Computed values

According to r2SCAN+rVV10, the reaction O-[C4H12NSi]* + MoOCl4 → O-MoCl4(O[C4H12NSi])* at a full inhibitor layer of bis(dimethylamino)dimethylsilane (bound by SiMe2(NMe2)2 + H* → SiC4H12N* + C2H7N; 2.1 per nm²), less one molecule per cell, on non-crystalline SiO2 with 4.1 surface OH groups per square nanometer (in-plane cell area 1.45 nm²) (remark: not checked against measurements; one patch of a glass that a learned potential made; the reference layer relaxed to a lower form; the slab has a lower form) has an ETS relative to the separated reactants of 1.52 eV and a ΔE_rxn (separated reactants → adsorbed products) of 0.12 eV.
At the HSE06-D3(BJ)//r2SCAN+rVV10 level, the reaction [C5H7O2]* + Ru(dmbd)(CO)3 → [C5H7O2]Ru(dmbd)(CO)2* + CO (Ru(dmbd)(CO)3 = tricarbonyl(2,3-dimethylbutadiene)ruthenium) at a full inhibitor layer of acetylacetone (enol) (bound by Hacac + NH2* → C5H7O2* + NH3; 3.4 per nm²) on a-Si3N4 surface bearing 4.3 NH2 groups and 4.3 NH groups per nm² (in-plane cell area 1.16 nm²) (remark: not checked against measurements; an unconfirmed saddle; its edge-sharing tetrahedra may be unusually reactive; one patch of a glass that a learned potential made; the slab has a lower form) shows an ETS relative to the separated reactants of 1.12 eV and a transition-state energy relative to the adsorbed state of 1.73 eV.
According to optB88-vdW//r2SCAN+rVV10, the reaction [C4H12NSi]* + MoCl5 → Cl* + [C4H12NSi]MoCl4* at a full inhibitor layer of (dimethylamino)trimethylsilane (bound by SiMe3(NMe2) → SiC4H12N* + CH3*; 0.9 per nm²) on amorphous Al2O3 with no terminating surface groups (in-plane cell area 1.11 nm²) (remark: not checked against measurements; from a constrained structure, not a true saddle; one patch of a glass that a learned potential made; the true top may be higher) has an ETS relative to the separated reactants of 0.13 eV and a transition-state energy relative to the adsorbed state of 1.74 eV.
At the r2SCAN+rVV10 level, the reaction HfCp(NMe2)3 → Hf(C5H5)(NMe2)2* + NMe2* (HfCp(NMe2)3 = (cyclopentadienyl)tris(dimethylamido)hafnium) at a full inhibitor layer of acetic acid (bound by AcOH → C2H3O2* + ½ H2; 7.6 per nm²) on clean Ru(0001) (in-plane cell area 1.57 nm²) (remark: not checked against measurements; a structure isn't fully relaxed; a surface atom is drawn up, over an unknown barrier; from a constrained structure, not a true saddle) shows an ETS relative to the separated reactants of 6.68 eV, a transition-state energy relative to the adsorbed state of 7.28 eV and a change in transition-state energy due to the inhibitor (inhibited − uninhibited, most favorable site on each) of 9.17 eV.
At the r2SCAN+rVV10 level, the reaction HfCp(NMe2)3 → Hf(C5H5)(NMe2)2* + NMe2* (HfCp(NMe2)3 = (cyclopentadienyl)tris(dimethylamido)hafnium) at a full inhibitor layer of ethanethiol (bound by EtSH → C2H5S* + ½ H2; 6.1 per nm²), less one molecule per cell, on bare W(110) (1.48 nm² cell) (remark: not checked against measurements; from a constrained structure, not a true saddle; the inhibitors move aside, over an unknown barrier) shows an ETS relative to the separated reactants of 2.81 eV, a transition-state energy relative to the adsorbed state of 3.42 eV and a change in transition-state energy due to the inhibitor (inhibited − uninhibited, most favorable site on each) of 5.78 eV.
At the r2SCAN+rVV10 level, the reaction Ru(EtCp)(dmpd) → Ru(dmpd)* + EtCp* (Ru(EtCp)(dmpd) = (2,4-dimethylpentadienyl)(ethylcyclopentadienyl)ruthenium) at a full inhibitor layer of ethanol (bound by EtOH → C2H5O* + ½ H2; 6.7 per nm²), less one molecule per cell, on clean (100) surface of TiN (in-plane cell area 1.78 nm²) (remark: not checked against measurements; a surface atom is drawn up, over an unknown barrier; from a constrained structure, not a true saddle; its electronic state is in doubt) shows an ETS relative to the separated reactants of 3.51 eV, a transition-state energy relative to the adsorbed state of 4.23 eV and a change in transition-state energy due to the inhibitor (inhibited − uninhibited, most favorable site on each) of 3.25 eV.